Q: What does DFT (r2SCAN) give for Ca7V3N9 (P21/m)?
A: The r2SCAN band gap before spin-orbit correction is 0.40 eV.

Task: estimate the DFT (r2SCAN) result for C4H12F6N2Si (C2/c).
Answer: r2SCAN band gap before spin-orbit correction 7.81 eV

Task: estimate the DFT (r2SCAN) result for C18H20N2 (P21/c).
Answer: r2SCAN band gap before spin-orbit correction 3.41 eV

Task: estimate the DFT (r2SCAN) result for TlSeS (C2).
Answer: r2SCAN band gap before spin-orbit correction 1.11 eV

Task: estimate the DFT (r2SCAN) result for Li3Bi2ScS6 (C2/m).
Answer: r2SCAN band gap before spin-orbit correction 2.10 eV

Q: What does DFT (r2SCAN) give for AuIrSe2 (R-3m)?
A: The r2SCAN band gap before spin-orbit correction is 0.86 eV.

Q: What does DFT (r2SCAN) give for Tl6I5Br (C2/m)?
A: The r2SCAN band gap before spin-orbit correction is 2.32 eV.

Task: estimate the DFT (r2SCAN) result for InIBr (C2).
Answer: r2SCAN band gap before spin-orbit correction 2.28 eV

Q: What does DFT (r2SCAN) give for CsTeF5 (Pnma)?
A: The r2SCAN band gap before spin-orbit correction is 5.48 eV.

Task: estimate the DFT (r2SCAN) result for CaBiO2I (Cmcm).
Answer: r2SCAN band gap before spin-orbit correction 3.32 eV

Q: What does DFT (r2SCAN) give for C12H10N4O2 (P2_1/c)?
A: The r2SCAN band gap before spin-orbit correction is 3.02 eV.

Q: What does DFT (r2SCAN) give for Rb3SeF (Pm-3m)?
A: The r2SCAN band gap before spin-orbit correction is 2.71 eV.

Q: What does DFT (r2SCAN) give for SrMg2Bi2 (I4/mmm)?
A: The r2SCAN band gap before spin-orbit correction is 0.42 eV.

Task: estimate the DFT (r2SCAN) result for C11H9ClN4O4 (P-1).
Answer: r2SCAN band gap before spin-orbit correction 2.44 eV

Q: What does DFT (r2SCAN) give for Na2MgCdCl6 (R3)?
A: The r2SCAN band gap before spin-orbit correction is 4.47 eV.

Task: estimate the DFT (r2SCAN) result for C5H7N3O2S (P2_1/c).
Answer: r2SCAN band gap before spin-orbit correction 3.82 eV